DFT results

Within transition-state theory with Eckart tunneling on r2SCAN-D4//ωB97X-D3(BJ), the reaction of gaseous Pt(CH3)2(cod) with GeH4 to give PtH(CH3)(cod) and GeH3CH3 (cod: 1,5-cyclooctadiene) (remark: not checked against measurements) is found to have a log10 k at 100 °C (high-pressure limit, k in cm³ molecule⁻¹ s⁻¹) of -31.4, a log10 k at 200 °C (high-pressure limit, k in cm³ molecule⁻¹ s⁻¹) of -27.8, a log10 k at 300 °C (high-pressure limit, k in cm³ molecule⁻¹ s⁻¹) of -25.4 and a log10 k at 400 °C (high-pressure limit, k in cm³ molecule⁻¹ s⁻¹) of -23.7.

Within RPBE on r2SCAN geometries, Zr-site Ge in amorphous Ni50Zr50 (averaged over the different sites) (remark: not checked against measurements; a learned potential made the glass; only 1 site gave a value; sites were chosen for an easy hop of the host's atom) is found to have an Em (hop into adjacent Zr vacancy) of 0.24 eV.

Within PBEsol ΔSCF on r2SCAN+rVV10 geometries, an O atom (bonded to Mo; accepting an H bond from S; one of 2 alike) of intact adsorbed MoO2Cl2 on sphalerite-type ZnS(110) with one H2S for each top-layer Zn, one third of them dissociated into SH and H (adsorption density 0.82 nm⁻²) (remark: not checked against measurements; the surface is metastable, as it has a lower form; less sure, as electrons probably drifted into a level that the hole pulls down) is found to have an O 1s binding energy minus that of O bonded to Mo in gaseous MoO2Cl2 of -2.56 eV.

A bismuth atom occupying an indium lattice site (BiIn) in zinc blende InP (total magnetization (μB): 0 for q = +2, 1 for q = +1) was studied in HISS (remark: such values missed their lab check), where its PL band width W(0 K) for electron capture by the +2 state equals 0.20 eV and its emission FWHM at 0 K for hole capture in charge state +1 equals 0.18 eV.

Within r²SCAN, an O atom (bonded to 3 In; 3.60 Å from the defect) at an O vacancy holding one H (charge +1; as H on metal; the missing O was bonded to 1 In, 1 Ga and 1 Zn; nearest metals Ga at 1.8 Å, Zn at 2.0 Å, In at 2.2 Å, In at 3.3 Å and In at 3.7 Å) in amorphous phase of In-Ga-Zn-O with 10:1:1 cation stoichiometry (remark: such values missed their lab check; a learned potential made the glass; the structure isn't a minimum in HSE06; the sign means little, as η is near 1) is found to have a ¹⁷O quadrupole coupling constant (C_Q) of 4.40 MHz and a η (EFG) of 0.91.

Within r2SCAN+rVV10, the band of the Si-O stretch of OH bonded to Si (mixed with the motion of the slab's own bonds; bend of OH bonded to Si; the higher in wavenumber of 2 such; 7 modes per cell) at the reacting site before the step Zr-O-H* + HfCl4 → Zr-O-HfCl3* + HCl (earlier: ZrCl4 binds at O-H and loses Cl as HCl, then H2O replaces the grafted group's Cl with OH, releasing HCl (three times)) on OH-terminated α-cristobalite SiO2(101) with 4.9 single Si-OH groups per nm² (cell area 1.6 nm²) is found to have an avg. bond length (stretching bonds) of 1.619 Å, a bond-projected interatomic force constant in Cartesian coordinates of 27.9 eV/Å² and an assigned motion's contribution to the vibrational band of 58 %.

A surface Co atom (bonded to 9 Co, and to W of the adsorbate; 0.1 Å below the adsorbate-free surface's top heavy atom) beside intact adsorbed WCl5 on pristine cobalt (0001) substrate (adsorption density 1.19 nm⁻²) was studied in RPBE ΔSCF on r2SCAN+rVV10 geometries (remark: its lab check passed, but had no case like this; about the mean of a spin-split line), where its XPS chemical shift of Co 2p3/2 from the substrate component equals 0.01 eV.

rock-salt ZnO with 4.17% Al substitution and 2.08% compensating cation vacancies (both per cation site) (zero pressure, one Zn45Al2O48 SQS) was studied in HSE06 on r2SCAN+rVV10 geometries (remark: the same calculation in r2SCAN+rVV10 missed its lab check), where its E − Ewz equals 230.5 meV per formula unit.